r2SCAN+rVV10 gives alpha-As2Se3 (remark: without LO-TO splitting) a highest zone-center phonon frequency of 282 cm-1.